Calculated properties

With r2SCAN molecular dynamics, we obtain for the recoil ejection of O from the surface of α-quartz SiO2(0001) with 9.7 geminal silanols per nm² (12.93 eV primary knock-on atom O, 1.51 Å deeper than the outermost atom, 2 O–Si bonds to the slab, directed along the normal toward vacuum, 1.44 nm² cell, 0 K, one simulation) an O height change z(58.15 fs) − z(0) of 3.53 Å, an O height change z(74.65 fs) − z(0) of 4.00 Å and an O height change z(92.65 fs) − z(0) of 4.51 Å.
Calculations on the recoil ejection of O from the surface of bare anatase TiO2(101) (10.32 eV primary knock-on atom O, 0.64 Å deeper than the outermost atom, 3 O–Ti bonds to the slab, directed along the normal toward vacuum, 1.16 nm² cell, 0 K, one simulation) with r2SCAN molecular dynamics yield an O height change z(59.15 fs) − z(0) of 3.54 Å.
With r2SCAN molecular dynamics, we obtain for the recoil ejection of O from the surface of initially bare TiN(100), then modified (N replaced by 2 O: 5.6 per nm²) (kick along the outward normal to the O atom, which has 2 O-Ti bonds to the surface and lies 0.02 Å below the highest atom, 0.71 nm² cell at 0 K, one trajectory after a recoil of 11.93 eV) an O height change z(43.87 fs) − z(0) of 3.55 Å, an O height change z(53.8 fs) − z(0) of 4.06 Å and an O height change z(64.36 fs) − z(0) of 4.55 Å.
Calculations on the recoil ejection of O from the surface of initially bare W(110), then modified (added O: 1.2 per nm²) (kick along the outward normal to the O atom, which has 3 O-W bonds to the surface and is outermost, 0.85 nm² cell at 0 K, one trajectory after a recoil of 7.635 eV) with r2SCAN molecular dynamics yield an O height change z(5.82 fs) − z(0) of 0.54 Å, an O height change z(12.95 fs) − z(0) of 1.06 Å, an O height change z(23.22 fs) − z(0) of 1.58 Å, an O height change z(34.91 fs) − z(0) of 2.02 Å and an O height change z(52.47 fs) − z(0) of 2.53 Å.